We ran PET-OMat-S (machine-learned potential) on Cd6TeS5 (space group P1) and found that its bulk modulus is 55 GPa. We ran DFT-PBEsol on TiZr2Mo (space group Fm-3m) and found that its bulk modulus is 131 GPa. When Ir2RhCu (space group I-4m2) is calculated with DFT-PBEsol, the bulk modulus is 307 GPa. When CsRbTe (space group F-43m) is calculated with DFT-PBEsol, the bulk modulus is 12 GPa. We ran PET-OMat-S (machine-learned potential) on CaPd3ZnAl (space group P2/m) and found that its bulk modulus is 98 GPa. We ran PET-MAD-S 1.6 (machine-learned potential) on SrZnF5 (space group C2/c) and found that its bulk modulus is 59 GPa. When Ca3Zn3Bi2SbH3 (space group R3) is calculated with PET-MAD-S 1.6+D3(BJ) (machine-learned potential), the bulk modulus is 47 GPa. We ran PET-OMAD-S+D3(BJ) (machine-learned potential) on Ga2SiSe (space group I-42d) and found that its bulk modulus is 65 GPa.